Simulation summary

compound; symmetry; system; theory; remark; result
monoclinic ZrO2; P21/c; Y substituting for Zr, 1 in 8; SCAN; doubtful: it includes the strain energy of another functional's geometry; substitutional energy 2.6 eV
LaAgF4; R-3m; (11-20) facet, 4.1 Å film; SevenNet-l3i5 (machine-learned potential); -; surface energy σ 0.3 J/m^2
LuGaO3; C2/m; (001) facet, 17.9 Å film; DFT-PBEsol; -; "⟨dNN⟩ 1.902 Å; film thickness t from the outermost nuclear positions 16.66 Å; smallest interatomic separation 1.790 Å"
2H-LaBr2; P63/mmc; sheet, 2 layers; r2SCAN+D3(BJ); -; E_vac − EF 4.1 eV
GaAl2PAs2; P3m1; neutral As vacancy (next to 3 Al and 1 Ga), 24-atom cell, from the pure elements; DFT-PBEsol; -; E_form 3.6 eV
CdZn2O3; P2_1; substitutional Ni on the Zn site (site 2 of 2), 1 in 8; r2SCAN+rVV10; -; "total spin moment per cell 2.042 Bohr magnetons; maximum spin magnetic moment on a single atom 1.606 Bohr magnetons"
BN; P-6m2; 2D form, 1 layer; rev-vdW-DF2; -; cleavage energy 0.4 J/m^2
SrAlSnH; P3m1; -; DFT-PBEsol; -; E_f -0.5 eV per atom
cotunnite-type BaH2; -; (001) facet, 3.9 Å film; PBEsol+D3(BJ); -; computed direct gap Eg,dir 2.626 eV
gamma-AlH3; -; (010) facet, 7.4 Å film; DFT (LDA); -; E_vac − E_CBM 4.3 eV
rock-salt CaSe; Fm-3m; (001) surface, 11.9 Å film; HSE06@PBE; -; ionization energy 5.4 eV
TiSiN2O; Cc; (010) facet, 11.6 Å film; DFT-r2SCAN; doubtful: it includes the strain energy of another functional's geometry; surface energy σ 1.7 J/m^2